First-principles data

* clean Ni(111), Mo atom (in ClMoO2; bonded to 2 O and Cl, and to Ni of the surface) of reacted MoO2Cl2 (split into ClMoO2 (on Ni) and Cl (on Ni)), coverage 1.20 × 10¹⁴ cm⁻²: r2SCAN+rVV10 (remark: other products may be lower) shortest bond length Mo-O 1.75 Å, longest bond length Mo-O 1.80 Å, bond length Mo-Cl 2.27 Å, bond length Mo-Ni (to the surface) 2.24 Å, height above the adsorbate-free surface's top heavy atom 2.0 Å